First-principles data

Task: estimate the r2SCAN result for the AgCuIn₄ (100) surface (I422, No. 97) (film 10.2 angstroms in thickness) (remark: doubtful).
Answer: mean density of states in a window of roughly ±0.2 eV centred on EF 0.446 states/eV per atom

Q: What does PBEsol give for the CoNiGeSi (010) surface (Pmn2₁, No. 31) (film 10.5 angstroms in thickness)?
A: The mean density of states in a window of roughly ±0.2 eV centred on EF is 0.757 states/eV per atom.

Task: estimate the PBE result for the MgRuN₂ (112̄0) surface (R3m, No. 160) (film 6.5 angstroms in thickness).
Answer: mean density of states in a window of roughly ±0.2 eV centred on EF 0.489 states/eV per atom

Q: What does PBEsol give for the CoPd₂Ni (110) surface (Pmm2, No. 25) (film 4.3 angstroms in thickness)?
A: The mean density of states in a window of roughly ±0.2 eV centred on EF is 1.261 states/eV per atom, the spin polarization ratio near the Fermi energy is -71.04 % and the largest local spin magnetic moment μ_spin is 1.995 Bohr magnetons.

Task: estimate the PBE result for the MoGe (001) surface (P2₁3, No. 198) (film 4.9 angstroms in thickness).
Answer: mean density of states in a window of roughly ±0.2 eV centred on EF 0.508 states/eV per atom

Q: What does PBE give for the (11-20) surface of ScTe2Sb3Se (R3m) (4.2 Å film) (remark: doubtful)?
A: The mean density of states in a window of roughly ±0.2 eV centred on EF is 0.302 states/eV per atom.

Task: estimate the PBE+D3(BJ) result for an isolated sheet of CoNiO₄ (P2/m, No. 10) (3L).
Answer: mean density of states in a window of roughly ±0.2 eV centred on EF 0.453 states/eV per atom, spin polarization ratio near the Fermi energy -83.88 % and largest local spin magnetic moment μ_spin 0.719 Bohr magnetons

Q: What does PBE give for the BaNi₂P₂ (100) surface (I4/mmm, No. 139) (film 4.0 angstroms in thickness)?
A: The mean density of states in a window of roughly ±0.2 eV centred on EF is 0.458 states/eV per atom.